polar orthorhombic HfO₂ (space group Pca2₁), clamped to the polar phase's (111) plane at -2% biaxial strain, in its own lowest orientation
functional: r2SCAN
remark: not checked against measurements
film energy relative to the polar orthorhombic phase (Pca2_1) film: 0.0 meV per formula unit

Sr-doped antipolar orthorhombic Pbca HfO₂ with 3.12% Sr on the cation sites and 1.56% charge-compensating O vacancies on the O sites, clamped to the polar phase's (111) plane at +3% biaxial strain, in its own lowest orientation, one quasi-random Hf31SrO63 cell
functional: r2SCAN
remark: not checked against measurements
film energy relative to the polar orthorhombic phase (Pca2_1) film: 0.4 meV per formula unit

polar orthorhombic (Pca21) ZrO₂ with Sc on 6.25% of the cation sites and compensating vacancies on 1.56% of the O sites, clamped to the polar phase's (111) plane at -3% biaxial strain, in its own lowest orientation, one quasi-random Zr30Sc2O63 cell
functional: r²SCAN+rVV10
remark: not checked against measurements
film energy relative to the polar orthorhombic phase (Pca2_1) film: -1.5 meV per formula unit

Sc-doped antipolar orthorhombic Pbca Hf₀.₅Zr₀.₅O₂ with 6.25% Sc on the cation sites and 1.56% charge-compensating O vacancies on the O sites, clamped to the polar phase's (001) plane at +3% biaxial strain, in its own lowest orientation, one quasi-random Hf15Zr15Sc2O63 cell
functional: LDA
remark: not checked against measurements
film energy relative to the polar orthorhombic phase (Pca2_1) film: -32.5 meV per formula unit